Computed values

A surface F atom (bonded to Hf; 0.5 Å below the adsorbate-free surface's top heavy atom) beside intact adsorbed iPrOH on fluorinated monoclinic HfO2(-111) with a surface F density of 18.3 × 10¹⁴ cm⁻² (coverage 0.76 per nm²) was studied in r²SCAN+rVV10 (remark: the surface is metastable, as it has a lower form; a bond of the surface opens), where its d(F–Hf) equals 1.91 Å.